{"compound": "Mo1 S4 Te4 W3", "space_group": "P3m1, No. 156", "method": "rev-vdW-DF2", "calculated gap between filled and empty levels [eV]": 0.000}
{"compound": "Hg1 S1 Se1 Zn1 (11-20) surface", "space_group": "R3m, No. 160", "system": "thickness t = 6.1 Å", "method": "PBE0@PBE", "ionization energy [eV]": 6.7}
{"compound": "chalcopyrite AgGaS2", "space_group": "I-42d, No. 122", "method": "rSCAN", "calculated smallest direct gap [eV]": 1.535, "expt.": "band gap 2.75 eV (chalcopyrite)"}
{"compound": "NiAs-type CrSb (10-10) surface", "system": "thickness t = 10.3 Å", "method": "DFT (PBEsol)", "net magnetic moment [μB/atom]": 1.4}
{"compound": "Au (001) surface", "space_group": "Fm-3m, No. 225", "system": "thickness t = 10.3 Å", "method": "rSCAN", "density of states within about 0.2 eV of the Fermi level [states/eV per atom]": 0.251}
{"compound": "NbSi2", "space_group": "P3112", "system": "Ta substituting for Nb, 1 in 9", "method": "rSCAN", "remark": "doubtful: it includes the strain energy of another functional's geometry", "substitution energy [eV]": 0.2}
{"compound": "1T-TiSe2", "system": "2D slab, 2 monolayers", "method": "r²SCAN+D3(BJ)", "cleavage energy [J/m2]": 0.4}
{"compound": "C2 N6 Nb5 Ta2 W1", "space_group": "I4mm, No. 107", "method": "DFT (PBE)", "density of states within about 0.4 eV of the Fermi level [states/eV per atom]": 0.420}
{"compound": "Ge1 O8 Si2 Sn1", "space_group": "Pmmm, No. 47", "method": "DFT-LDA", "hole mass (harmonic mean over directions) [m_e]": 1.462, "energy of mixing from GeSi3O8 and GeSn3O8 in the Pmmm structure [meV/atom]": 114.4}
{"compound": "Na2 Nb1 O6 Ta1", "space_group": "R-3, No. 148", "system": "neutral antisite Na on the Ta sublattice (Na(Ta)), supercell size: 40 atoms, reference: pure elements", "method": "PET-OMat-S (machine-learned potential)", "formation energy [eV]": 13.6}
{"compound": "Cd6 S1 Se4 Te1", "space_group": "P3m1, No. 156", "system": "neutral Cd monovacancy (V(Cd)) (site 6 of 6), calculated in a cell of 36 atoms", "method": "DFT (PBEsol)", "remark": "doubtful: the moment doesn't fit the electron count, so bands are partly filled on this k-mesh", "net spin moment of the cell [μB]": 1.112, "largest spin moment on one atom [μB]": 0.134}
{"compound": "defect chalcopyrite HgGa2Se4", "system": "neutral antisite Hg on the Ga sublattice (Hg(Ga)) (site 1 of 2), supercell size: 35 atoms, reference: pure elements", "method": "DFT-LDA", "remark": "doubtful: it includes the strain energy of another functional's geometry", "formation energy [eV]": 1.9}